{"formula": "Li2Ti6O13", "sg": "C2/m", "case": "n-type conduction", "xc": "r2SCAN + SOC", "remark": "The electrons are so heavy that they may hop rather than move in bands, which the calculation assumes", "maximum PF/τ at room temperature [×10¹⁰ W/(m K² s)]": 9.8, "maximum PF/τ at 600 K [×10¹⁰ W/(m K² s)]": 12, "maximum PF/τ at 900 K [×10¹⁰ W/(m K² s)]": 14}
{"formula": "ZnSnAs2", "sg": "P-4m2", "case": "n-type conduction", "xc": "r2SCAN + SOC", "remark": "The undoped crystal's own electrons and holes change the coefficient by 10 μV/K or more up to 10¹⁸ per cm³ at 600 K and up to 10¹⁹ at 900 K, and the second set's often at heavier doping and lower temperature too. Those values hang on the gap, and on giving electrons and holes the same relaxation time. r2SCAN usually makes a gap too narrow. HSE06 gives these bands a gap of 0.42 eV", "largest ratio of power factor to scattering time at room temperature with a thermopower of at least 100 μV/K in magnitude [×10¹⁰ W/(m K² s)]": 3.2, "largest ratio of power factor to scattering time at 900 K with a thermopower of at least 100 μV/K in magnitude [×10¹⁰ W/(m K² s)]": 22}
{"formula": "Zn2AlAsO6", "sg": "C2/c", "case": "electrons", "xc": "HSE06 + SOC", "maximum PF/τ at room temperature [×10¹⁰ W/(m K² s)]": 2.4, "maximum PF/τ at 600 K [×10¹⁰ W/(m K² s)]": 6.5, "maximum PF/τ at 900 K [×10¹⁰ W/(m K² s)]": 12}
{"formula": "Sn2OF5", "sg": "C2/m", "case": "hole carriers", "xc": "HSE06 + SOC", "maximum PF/τ at room temperature [×10¹⁰ W/(m K² s)]": 19, "maximum PF/τ at 600 K [×10¹⁰ W/(m K² s)]": 28, "maximum PF/τ at 900 K [×10¹⁰ W/(m K² s)]": 30}